Computed values

crystal	space group	case	method	remark	result
W native oxide, modeled as a-WO3 with 4.1 OH/nm²	-	3-hexyne adsorbed, cell footprint 1.46 nm²	HSE06-D3(BJ)//r²SCAN+rVV10	not checked against measurements; one patch of a glass that a learned potential made	molecular adsorption energy, E(surface + molecule) − E(surface) − E(molecule) -0.84 eV
a free-standing (011) film of 7 cation layers cut from monoclinic (P21/c) ZrO2	-	bare	r²SCAN+rVV10	not checked against measurements	cation layer 1 effective coordination number (layers numbered from the higher-vacuum-level side) 4.6; cation layer 2 effective coordination number (layers numbered from the higher-vacuum-level side) 6.2; cation layer 3 effective coordination number (layers numbered from the higher-vacuum-level side) 6.8; cation layer 4 effective coordination number (layers numbered from the higher-vacuum-level side) 6.7; cation layer 5 effective coordination number (layers numbered from the higher-vacuum-level side) 6.8; cation layer 6 effective coordination number (layers numbered from the higher-vacuum-level side) 6.4
the gas-phase dissociative ionization e⁻ + Rh(C5Me5)(cod) → Rh(cod) + C5Me5⁺ + 2 e⁻	-	cod: 1,5-cyclooctadiene	r²SCAN-D4//ωB97X-D3(BJ)	not checked against measurements	minimum energy thermochemically required for the reaction at 0 K 10.42 eV
HfZrO4	Pc, No. 7	substitutional gallium impurity at the hafnium site (GaHf), polar orthorhombic phase, Hf and Zr in alternate (001) planes, charge -2, spin 1/2, about C1 symmetry, nucleus: O with 1 Ga at 1.99 Å and 2 Zr at 2.01 to 2.13 Å, 1.99 Å from the atom with the most spin	HSE06 hybrid DFT	this charge is never the stable one	PAW-sphere p spin population of the atom 0.022 electrons
H⁻ formation from gaseous ScH2 by electron-induced ion-pair dissociation, leaving ScH⁺	-	-	r²SCAN-D4//ωB97X-D3(BJ)	not checked against measurements	minimum energy thermochemically required for the reaction at 0 K 8.45 eV
LaNi2Si	R-3m, No. 166	-	LAK	not checked against measurements	AFS (sum of spin-up and spin-down) 25.9 Å⁻²; average Fermi velocity 5.94 ×10⁵ m/s; Fermi-level DOS per atom 0.534 states/(eV atom)
hydroxylated α-Al2O3(0001) slab bearing 15.3 bridging OH per square nanometer of surface	-	band of the O-H stretch of hydrogen-bonded OH bonded to two Al (one mode per cell) at the reacting site after the step O-H* + SiCl4 → O-SiCl3* + HCl, cell covering 1.4 square nanometres	rev-vdW-DF2	not checked against measurements; the product may have lower forms	IIR per cell (E ⊥ surface) 130 km/mol
hexagonal La2O3	-	interstitial palladium (Pd(i))	r²SCAN with HSE06 band edges	a lower state may be missing; less sure for a partly filled d or f shell; r2SCAN misplaces the host's 4f levels; an unsure finite-size correction; a charge may not be stable; the host's gap may be too narrow	(+3/+4) level relative to the valence band maximum 1.13 eV; (+3/+4) level's depth below the conduction band minimum 4.15 eV
rhombohedral AlF3	-	interstitial copper (Cu(i))	HSE06 hybrid DFT	a lower state may be missing; less sure for a partly filled d or f shell; the host's gap may be too narrow; this method missed its lab check	(+1/+2) level relative to the valence band maximum 2.97 eV; (+1/+2) level's depth below the conduction band minimum 7.57 eV
ZnO (P63mc) with F on 2.78% of the O sites (1.2×10²¹ cm⁻³)	-	periodic array of neutral dopants, at the undoped r2SCAN lattice, no spin-orbit coupling	TASK on r²SCAN geometries	the same calculation in HSE06 missed its lab check	EF relative to the VB edge 3.103 eV; increase in the optical absorption threshold energy 1.177 eV; electron optical mass 0.464 m_e; unscreened plasma energy ħω_p 1.87 eV
breakup of surface-bound COH into adsorbed OH and a C adatom on the (111) face of rhodium already carrying 6.0 oxygen atoms per square nanometer	-	1.01 nm² of surface per periodic cell	harmonic transition-state theory on RPBE//rev-vdW-DF2	-	log10 k_fwd (s⁻¹) at 200 °C -9.4; log10 k_fwd (s⁻¹) at 300 °C -5.6; log10 k_fwd (s⁻¹) at 400 °C -2.9; log10 of the site-normalized backward rate constant in s⁻¹ at unit coverages, 300 °C 6.1
solid Ir(C6H10)(C5H5) (C6H10 has SMILES C=C(C)C(=C)C)	-	molecular crystal, P21/c symmetry, primitive-cell Z = 4, hypothetical structure with the Co analogue as template	rev-vdW-DF2	-	mean Ir–C bond distance 2.192 Å; shortest intermolecular carbon–hydrogen contact distance 2.73 Å; shortest intermolecular hydrogen–hydrogen contact distance 2.17 Å; shortest intermolecular carbon–carbon contact distance 3.54 Å; shortest intermolecular iridium–carbon contact distance 4.03 Å